{"formula": "Cu3In2CmO6", "sg": "No. 12", "case": "temperature: 300, grain: 50", "xc": "HSE06 hybrid DFT", "relative contribution of four-phonon processes to the scattering of heat-carrying modes at 300 K, from the Boltzmann transport equation with HSE06 [%]": 8.9, "κ-weighted median phonon MFP (HSE06, BTE, 300 K) [nm]": 56.4, "fraction of bulk lattice thermal conductivity retained at a grain size of 50 nm at 300 K (HSE06) [%]": 50}
{"formula": "Cs2RbHf3Ge3SbO16(001) slab", "sg": "No. 36", "xc": "r2SCAN meta-GGA", "remark": "may be polar", "γ_surf [J/m2]": 0.87}
{"formula": "Al3Te5(301) slab", "sg": "No. 58", "xc": "r2SCAN meta-GGA", "E_vac − E_VBM [eV]": 5.21}
{"formula": "Zn2InOF5", "sg": "No. 31", "xc": "r2SCAN+rVV10", "E_f [eV per atom]": -2.48}
{"formula": "Bi13Sb2", "sg": "C2/m", "xc": "r2SCAN+rVV10", "bulk modulus B [GPa]": 35}
{"formula": "Bi2CdTe4", "sg": "R-3m", "case": "temperature: 600, bands: hse06, doping: 19", "xc": "r2SCAN's bands fitted to HSE06's (with spin-orbit coupling)", "HSE06+SOC band gap of the bands used (negative for band overlap) [eV]": 0.15}
{"formula": "Ga2SnV4O10F2", "sg": "No. 8", "xc": "r2SCAN+U", "remark": "the magnetic order is undecided", "magnetic moment per atom [μB per atom]": 0.21}
{"formula": "VB2AsO8", "sg": "No. 81", "xc": "r2SCAN meta-GGA", "magnetic moment per atom [μB per atom]": 0.00}